Relaxed structures from a DFT study of Y on Al's site next to a vacancy of N in AlN (P63mc)

They can include metastable forms, forms that only their symmetry keeps from distorting, and reference structures, such as a clean host or a free molecule. Many lattices were held, and may come from another functional. Learned potentials proposed many of the starting structures, and made any amorphous part.

A supercell with the defect (79 Al, 79 N and 1 Y atoms, charge -2, net moment 1 μB), relaxed in HSE06:
159
Lattice="-12.4285 0 0 6.2142 -5.3817 9.9579 -1.5536 13.4542 0" pbc="T T T"
Al -4.663 4.486 0.005
Al -1.561 4.5 0.007
Al -12.457 7.19 0.012
Al -1.663 9.782 0.046
Al -10.92 9.87 0.007
Al -12.426 12.558 0.001
Al -3.076 12.606 0.001
Al -3.084 7.294 0.059
N -10.855 -0.88 1.903
N -7.763 -0.903 1.892
N -4.661 -0.887 1.901
N -1.544 -0.887 1.913
N -9.314 1.795 1.889
N -6.219 1.786 1.888
N -3.107 1.792 1.898
N 0.01 1.795 1.899
N -10.874 4.485 1.894
N -7.774 4.475 1.895
N -4.673 4.458 1.904
N -1.542 4.463 1.907
N -9.325 7.175 1.898
N -6.218 7.162 1.905
N 0.001 7.173 1.918
N -10.861 9.868 1.907
N -7.771 9.861 1.901
N -3.104 7.069 2.006
N -1.469 9.908 2
N -4.677 9.873 2.113
Al -3.071 8.945 2.384
Al -10.866 0.899 2.48
Al -7.764 0.889 2.475
Al -4.662 0.899 2.486
Al -1.551 0.9 2.487
Al -9.326 3.587 2.483
Al -6.22 3.574 2.478
Al -3.11 3.587 2.488
Al 0.007 3.583 2.492
Al -10.875 6.279 2.491
Al -7.77 6.276 2.478
Al -4.67 6.252 2.512
Al -1.545 6.251 2.519
Al -9.317 8.972 2.489
Al -6.217 8.961 2.522
Al 0.023 8.976 2.52
Al -10.873 11.659 2.492
Al -7.758 11.655 2.483
Al -4.657 11.666 2.52
Al -1.533 11.675 2.509
N -9.317 -1.79 4.396
N -6.211 -1.793 4.39
N -3.106 -1.765 4.423
N 0.007 -1.769 4.415
N -7.759 0.891 4.366
N -4.663 0.902 4.39
N -1.557 0.905 4.386
N 1.557 0.897 4.369
N -9.332 3.589 4.374
N -6.215 3.573 4.368
N -3.114 3.585 4.387
N 0.001 3.581 4.39
N -7.773 6.275 4.366
N -4.682 6.263 4.417
N -1.534 6.262 4.411
N 1.561 6.278 4.39
N -6.239 8.947 4.425
N -9.319 8.976 4.389
N -3.079 8.951 4.384
N 0.026 8.965 4.417
Al -7.767 4.482 4.949
Al -4.644 9.852 4.91
Al -7.764 -0.893 4.981
Al -4.662 -0.891 4.987
Al -1.55 -0.887 4.99
Al 1.561 -0.884 4.995
Al -9.316 1.79 4.955
Al -6.219 1.793 4.978
Al -3.109 1.795 4.981
Al 0.007 1.783 4.968
Al -4.674 4.474 4.986
Al -1.559 4.477 4.979
Al 1.548 4.487 5.001
Al -9.31 7.178 4.969
Al -6.231 7.159 5.002
Al -3.106 7.171 4.954
Al 0.004 7.174 4.984
Al -7.768 9.867 4.99
Al -1.551 9.865 4.953
Al 1.563 9.869 4.992
N 3.123 1.769 6.815
N -7.737 4.487 6.806
N -6.212 -3.576 6.886
N -3.109 -3.593 6.851
N 0 -3.576 6.87
N 3.115 -3.58 6.891
N -7.764 -0.894 6.881
N -4.666 -0.891 6.886
N -1.558 -0.897 6.886
N 1.561 -0.882 6.892
N -6.217 1.792 6.876
N -3.111 1.791 6.883
N -0.002 1.762 6.852
N -4.673 4.474 6.881
N -1.588 4.483 6.861
N 1.5 4.512 6.891
N -9.298 7.194 6.853
N -6.23 7.163 6.897
N -3.114 7.167 6.873
N -0.018 7.195 6.868
Al -3.111 -1.805 7.45
Al -0.052 3.552 7.438
Al 1.561 6.337 7.444
Al -3.109 8.969 7.437
Al -6.216 -1.786 7.475
Al 0.004 -1.785 7.463
Al 3.109 -1.782 7.477
Al -7.78 0.909 7.478
Al -4.67 0.903 7.476
Al -1.556 0.892 7.476
Al 1.578 0.934 7.499
Al -6.237 3.591 7.475
Al -3.125 3.588 7.478
Al 3.138 3.579 7.505
Al -7.789 6.24 7.502
Al -4.669 6.273 7.464
Al -1.555 6.275 7.457
Al -6.212 8.964 7.455
Al -0.006 8.982 7.465
Al 3.117 8.974 7.479
N -0.232 3.447 9.285
N 1.564 6.542 9.293
N -4.655 -4.476 9.363
N -1.557 -4.487 9.353
N 1.532 -4.438 9.365
N 4.689 -4.431 9.374
N -6.214 -1.775 9.372
N -3.122 -1.805 9.358
N -0.012 -1.791 9.367
N 3.108 -1.788 9.376
N -4.679 0.904 9.374
N -1.597 0.852 9.372
N 1.545 0.878 9.394
N 4.651 0.9 9.375
N -6.242 3.59 9.372
N -3.171 3.589 9.373
N -7.751 6.296 9.397
N -4.66 6.28 9.368
N -1.55 6.276 9.366
Y 1.716 4.384 9.777
Al -3.107 -3.593 9.945
Al -0.014 -3.577 9.946
Al -3.106 7.17 9.946
Al -0.004 7.222 9.949
Al -6.196 -3.565 9.956
Al 3.109 -3.582 9.952
Al -4.664 -0.888 9.951
Al -1.571 -0.918 9.951
Al -0.035 1.743 9.954
Al -3.124 1.797 9.953
Al -1.602 4.465 9.952
